DFT results

Crystal	Space group	Theory	Result
K2MgAlGe2	P-4m2	GGA-PBEsol	density 2.90 g/cm³; energy above competing phases 23 meV/atom; states at Fermi level 0.31 per eV per atom
La15AuO24	P-1	r²SCAN	density 6.09 g/cm³; energy above competing phases 56 meV/atom; cohesive energy 6.69 eV/atom